Calculated properties

ThPbK2Te4 in #10
functional: r2SCAN+SOC
valence-band spin-splitting energy: 0.00 meV
k-linear spin-splitting coefficient of the valence band: 0.00 eV Å
spin-splitting energy ΔE (CB): 0.00 meV
conduction-band spin-splitting constant α: 0.00 eV Å